DFT results

intermetallic Ta3Mo13 (space group Pm-3m) by HISS (remark: doubtful) → N(E) within ~0.4 eV of E_F 0.337 states/eV per atom
intermetallic MgScCu2Ga2 (space group P-3m1), neutral magnesium antisite on the copper site, simulation box of 36 atoms by DFT-LDA → N(E) within ~0.4 eV of E_F 0.410 states/eV per atom
lanthanum iron cobalt boride LaFeCoB2 (space group I-4m2), neutral missing lanthanum atom, simulation box of 25 atoms by hybrid DFT (HSE06) → N(E) within ~0.4 eV of E_F 0.328 states/eV per atom
L12 Pt3Sn, cobalt on the platinum site, 1/24 substitution by DFT (PBEsol) → N(E) within ~0.4 eV of E_F 0.398 states/eV per atom, electron spin polarization in an energy window around E_F -19.74 %, largest on-site spin moment 1.243 Bohr magnetons
intermetallic TiNbMo6 (space group P4/mmm), neutral missing titanium atom, simulation box of 32 atoms by DFT (r2SCAN) → N(E) within ~0.4 eV of E_F 0.708 states/eV per atom
Ca5F2N4Nb (space group Amm2), bismuth on the niobium site, 1/4 substitution by DFT (r2SCAN) (remark: doubtful: the cells may differ in a second way, such as a distortion that only some of them made, so their differences needn't come from the stated change) → N(E) within ~0.4 eV of E_F 0.135 states/eV per atom
Au5AgGa (space group P4/mmm) by DFT (PBEsol) → N(E) within ~0.4 eV of E_F 0.306 states/eV per atom
intermetallic CrCo3 (space group Pm-3m), tungsten on the chromium site, 1/8 substitution by DFT-LDA → N(E) within ~0.4 eV of E_F 1.428 states/eV per atom, electron spin polarization in an energy window around E_F 12.06 %, largest on-site spin moment 0.632 Bohr magnetons
yttrium carbide Y4C5 (space group Pbam), lanthanum on the yttrium site (5-fold site), 1/16 substitution by DFT (r2SCAN) (remark: doubtful: the cells may differ in a second way, such as a distortion that only some of them made, so their differences needn't come from the stated change) → N(E) within ~0.4 eV of E_F 0.316 states/eV per atom
Sc2MnMoO6 (space group R3) by rSCAN → N(E) within ~0.4 eV of E_F 0.461 states/eV per atom, electron spin polarization in an energy window around E_F -2.36 %, largest on-site spin moment 4.364 Bohr magnetons
hafnium zinc nitride Hf3Zn3N (space group Fd-3m), niobium on the hafnium site, 1/12 substitution by r²SCAN+SOC → N(E) within ~0.4 eV of E_F 0.536 states/eV per atom
intermetallic Ba3In3Ga2 (space group P63/mmc), neutral missing gallium atom, simulation box of 32 atoms by DFT (r2SCAN) → N(E) within ~0.4 eV of E_F 0.489 states/eV per atom
LaPt4Ag (space group F-43m), Cd substituting for Ag, 1 in 4 by DFT (PBEsol) → N(E) within ~0.4 eV of E_F 0.549 states/eV per atom
Sr5Au2Ga (space group Fmmm), Cd substituting for Ga, 1 in 4 by rev-vdW-DF2 → N(E) within ~0.4 eV of E_F 0.753 states/eV per atom
intermetallic NiAu5Cu6 (space group Cmmm), neutral missing gold atom (site 2 of 3), simulation box of 36 atoms by DFT (r2SCAN) → N(E) within ~0.4 eV of E_F 0.357 states/eV per atom
Ta2Zn3Al3 (space group Pmmm), neutral Zn vacancy (next to 4 Al, 4 Ta and 4 Zn), 32-atom cell by DFT (r2SCAN) → N(E) within ~0.4 eV of E_F 0.276 states/eV per atom
Ag3GeS4 (space group I-42m), phosphorus on the sulfur site, 1/16 substitution by r²SCAN+D3(BJ)+SOC → N(E) within ~0.4 eV of E_F 0.506 states/eV per atom
manganese chromium cobalt germanide Mn5Cr3Co4Ge4 (space group P-43m) by DFT-LDA (remark: doubtful) → N(E) within ~0.4 eV of E_F 0.561 states/eV per atom, electron spin polarization in an energy window around E_F 40.33 %, largest on-site spin moment 2.423 Bohr magnetons
Cl2Cu4La5O4P4 (space group I4/mmm), neutral chlorine antisite on the copper site, simulation box of 38 atoms by hybrid DFT (HSE06) (remark: doubtful: the cell, or its vacuum, may be too small for this result) → N(E) within ~0.4 eV of E_F 0.129 states/eV per atom
intermetallic W4Mo5 (space group I4/mmm), rhenium on the tungsten site, 1/12 substitution by DFT (r2SCAN) → N(E) within ~0.4 eV of E_F 0.562 states/eV per atom
Cu2MnGaSe4 (space group I-42m) by DFT (r2SCAN) → N(E) within ~0.4 eV of E_F 0.354 states/eV per atom, electron spin polarization in an energy window around E_F 64.86 %, largest on-site spin moment 4.121 Bohr magnetons
intermetallic CoAu2In2 (space group P3m1) by DFT (PBEsol) → N(E) within ~0.4 eV of E_F 0.764 states/eV per atom, electron spin polarization in an energy window around E_F -43.77 %, largest on-site spin moment 1.065 Bohr magnetons
yttrium zirconium nitride Y2Zr2N3 (space group C2/m) by rev-vdW-DF2+U+SOC → N(E) within ~0.4 eV of E_F 0.389 states/eV per atom
AsS2Sb2 (space group C2/m), aluminum on the sulfur site (3-fold site), 8.33% Al-doped by PBEsol+D3(BJ) → N(E) within ~0.4 eV of E_F 0.198 states/eV per atom